crystal, case, method, remark, highest harmonic eigenfrequency of the guest with the glass immobilised [1/cm], "guest harm. vib. freq. (2nd highest, glass fixed) [1/cm]", harmonic vibrational frequency of the guest's 3rd highest mode with the glass atoms frozen [1/cm], 4th highest harmonic eigenfrequency of the guest with the glass immobilised [1/cm], 5th highest harmonic eigenfrequency of the guest with the glass immobilised [1/cm]
SiO2 in non-crystalline form, "one CO molecule, at the saddle point of the hop through one cell's limiting aperture, a ring window of 9 Si and 9 O atoms, centered 2.25 Å from the closest atom of the undeformed glass, nearest contact C–O 2.56 Å", r2SCAN+rVV10, a learned potential made the glass, 2150, 300, 290, 170, 130